DFT results

1. oxygen-modified β-Si3N4(10-10) (formerly bare, 2 N substituted by 3 O, 3.0 per nm²), recoil ejection of SiO3 from the surface, whole SiO3 group kicked away from the surface along its normal, ligands shared with neighbours included, 1 Si-N and 3 O-Si surface bonds, Si 1.04 Å below the topmost atom, 1.32 nm² slab cell at 0 K: r2SCAN meta-GGA length of its Si-N bond to the surface (before the kick) 1.74 Å, mean length of its O-Si bonds to the surface (before the kick) 1.68 Å, mean Si-O bond length within the group (before the kick) 1.68 Å, total Bader charge of the group (before the kick) -1.65 e, Bader charge of the kicked Si (before the kick) 3.16 e, mean Bader charge of the N bonded to it (before the kick) -2.28 e